{"formula": "adsorbate-free monoclinic HfO₂(001) surface", "case": "ordered monolayer of the thiol C6HF5S (R-SH → RS* + H*, R = pentafluorophenyl, H* on a surface anion), grafting density 2.53 molecules/nm², 2 per simulation cell", "xc": "rev-vdW-DF2", "remark": "this kind of calculation missed its lab check; includes a rearrangement of the surface", "SAM thickness (uncoated surface's top atom to molecules' top atom, H atoms excluded) [angstrom]": 4.8}
{"formula": "alpha-quartz GeO₂", "case": "v(Ge)-Hf(Ge), ground-state structure at each charge state q", "xc": "HSE06", "remark": "the supercell may bias an open shell's anisotropy; depends on the cell's size; not checked against measurements", "min eig(Pij), elastic dipole tensor, q = -1, EF − E_VBM = 0 (positive for expansion) [eV]": -13.5, "middle eigenvalue of the elastic dipole tensor, charge state -1, EF at the valence band maximum (positive for lattice expansion) [eV]": -0.2, "largest eigenvalue of the defect force-dipole tensor at charge -1, with the Fermi level at the valence band edge (positive when the defect expands the lattice) [eV]": 12.6}
{"formula": "gas-phase reaction WCl₆ + PH₃ → W(PH₂)Cl₅ + HCl", "xc": "transition-state theory with Eckart tunneling on r²SCAN-D4//ωB97X-D3(BJ)", "remark": "the same calculation in ωB97M-V missed its lab check on rates", "log10 of the bimolecular rate constant in cm³/(molecule·s) at 100 °C (high-pressure limit)": -32.1, "log10 of the bimolecular rate constant in cm³/(molecule·s) at 200 °C (high-pressure limit)": -28.0, "log10 of the bimolecular rate constant in cm³/(molecule·s) at 300 °C (high-pressure limit)": -25.3, "log10 of the bimolecular rate constant in cm³/(molecule·s) at 400 °C (high-pressure limit)": -23.4}
{"formula": "solution-phase reaction H₂O₂ + AlCl₂(PH₂)(H₂O) → H₂O + AlCl₂(OPH₂)(H₂O) (solvent: water)", "case": "non-ionized species at 1 mol·L⁻¹ in pure water, solvent not modeled explicitly", "xc": "LC-ωPBE-D3(BJ)/SMD//B3LYP-D4", "remark": "checked against only a few measurements", "ΔG at 25 °C [kJ/mol]": -400.5}
{"formula": "reaction 2 MoOCl4(g) + 21/2 SiH2Cl2(g) → MoSi2(s) + MoO2Cl2(g) + 3/2 SiCl4(g) + 7 SiHCl3(g) + 7 H2(g)", "xc": "rev-vdW-DF2", "remark": "this method missed its lab check, putting depositions too far uphill", "reaction energy without zero-point or thermal corrections [eV]": -5.69, "reaction free energy at 200 °C with each gas at 1 bar [eV]": -7.41, "reaction free energy at 300 °C with each gas at 1 bar [eV]": -7.71, "reaction free energy at 400 °C with each gas at 1 bar [eV]": -8.02}
{"formula": "tetragonal perovskite PbTiO₃", "case": "Ruᵢ center", "xc": "HSE06", "remark": "a lower state may be missing; this method missed its lab check on levels", "zero-phonon transition energy for electron capture by the q = +2 defect [eV]": 1.74, "relaxation energy E_rel (electron capture, initial charge +2) [eV]": 0.55, "⟨ħω⟩ (e⁻ capture, initial q = +2) [meV]": 48, "HR factor S, lower limit (e⁻ capture, charge state +2)": 11.6, "configuration-coordinate crossing-point barrier for electron capture by the +2 charge state [eV]": 0.64, "emission peak energy for radiative electron capture in charge state +2 [eV]": 1.19}
{"formula": "Cu", "sg": "Fm-3m", "case": "adsorbed atomic B on the (111) surface, unreconstructed, with the B step (close-packed, with a triangular microfacet), on the vicinal (332) surface with terraces 11.7 Å wide, one B per 7.6 Å of step, with B in the terrace's middle, in an fcc hollow, bonded to 3 Cu of the terrace", "xc": "r²SCAN+rVV10 on rescaled PBEsol geometries", "remark": "not checked against measurements", "ΔE vs. lowest-energy terrace site [eV]": 0.00}
{"formula": "SiH₃N(CH₃)₂* → N(CH₃)₂* + SiH₃* on Mo(111)", "xc": "rev-vdW-DF2", "remark": "this method missed its lab check; it probably has a faster way to split; no saddle was found on the path", "energy of the highest point on the proposed path relative to the adsorbed reactant [eV]": 0.26, "apparent barrier along the proposed path, referenced to the gas-phase reactant [eV]": -2.02}
{"formula": "amorphous Ga-Zn mixed oxide with a molar Ga-to-Zn ratio of 2:1", "case": "H atom (neighbours Ga at 1.61 Å (which has 2 O), Zn at 1.69 Å (3 O); nearest O at 2.41 and 2.44 Å) at an O vacancy with one H 2.2 Å away (charge -1; as H on metal; the missing O was bonded to 2 Ga and 1 Zn; the metals nearest to the vacant site are Ga at 1.2 Å, Zn at 1.9 Å, Ga at 2.4 Å, Ga at 2.7 Å and Zn at 3.1 Å)", "xc": "LAK on r²SCAN geometries", "remark": "such values missed their lab check, which had only other elements; a learned potential made the glass; metals trap two of the electrons", "²H NMR quadrupolar coupling parameter C_Q [MHz]": 0.093, "electric-field-gradient (EFG) asymmetry η": 0.31}
{"formula": "NiAl", "sg": "Pm-3m", "case": "freestanding 5.06 nm (110) film, 25-layer slab at 300 K, current in the [001] direction, from site projections within atomic spheres", "xc": "r2SCAN", "proportion of conductance from surface states in the ballistic limit (weight within 5 Å of the surface exceeding 75%) [%]": 3}
{"formula": "α-Al₂O₃", "sg": "R-3c", "case": "As(O) center, net spin moment: 0 μB for charge +3, 1 μB for charge +2, metastable defect configuration for charge +2", "xc": "HSE06", "remark": "it has rearranged away from the named sites; one charge is never the lowest (negative U)", "(3+/2+) charge transition level above the VBM [eV]": 4.46, "(3+/2+) charge transition level below the CBM [eV]": 3.65}
{"formula": "bare Ta(110) slab", "case": "reacted PH3 (split into P (on Ta) and 3 × H (on Ta)), 0.81 nm⁻² coverage", "xc": "r²SCAN on r²SCAN+rVV10 geometries", "remark": "other products may be lower", "surface work function in the presence of the adsorbate [eV]": 4.89}
{"formula": "aqueous Si(OSiH₃)F₂-OSiH₃ + H₃PO₄ reaction (Si–O cleavage, SiO₂ cluster model)", "case": "with 6 extra explicit water molecules and 1 M etchant, via an associative route", "xc": "ωB97M-V/C-PCM//B3LYP-D4", "remark": "this method missed its lab check", "G_rel of the product complex (25 °C, reference: infinitely separated reactants) [kJ/mol]": 67.6}
{"formula": "α-cristobalite SiO₂ (101) slab, NH₂ coverage 4.9 nm⁻²", "case": "etch step (*O)SiF3 + HCl(g) → *OH + SiClF3(g) (HCl breaking the last Si-O back bond; once the site has reacted with 2 HF), simulation cell of 1.63 nm²", "xc": "r²SCAN+rVV10", "remark": "the surface is metastable, as it has a lower form", "HOMO level of the slab before the etch step (E_vac = 0) [eV]": -6.18, "vacuum-aligned LUMO level of the starting slab [eV]": -0.70, "Δμz per cell (TS − initial surface, z pointing out of the surface) [e Å]": -0.37}
{"formula": "bare GaN(10-10) slab", "case": "recoil ejection of N from the surface, PKA: N with 4 N–Ga bonds to the surface, depth from topmost atom: 0.91 Å, E_PKA = 9.16 eV, direction: outward normal, cell: 0.99 nm², temperature: 0 K, one trajectory", "xc": "r²SCAN molecular dynamics", "peak magnitude of the restoring force acting on the N recoil [eV/Å]": 5.15, "displacement of N along the outward surface normal at the maximum restoring force [angstrom]": 1.77, "polar ejection angle θ as the N clears the surface [degrees]": 32, "lateral kinetic energy of the N atom as it clears the surface [eV]": 0.11, "kinetic energy of the substrate when N clears the surface [eV]": 0.40, "largest displacement of any substrate atom when the nitrogen atom breaks free of the surface [angstrom]": 0.58}
{"formula": "V atom occupying an Ta site in amorphous Ru₃₇Ta₃₇N₂₆", "case": "mean of the per-site values", "xc": "r2SCAN", "remark": "a learned potential made the glass", "net Bader charge of V [e]": 1.36, "volume enclosed by the zero-flux surfaces around V [Å³]": 9.8, "local moment on the V atom [μB]": 0.6, "distance between V and the closest atom [angstrom]": 1.98}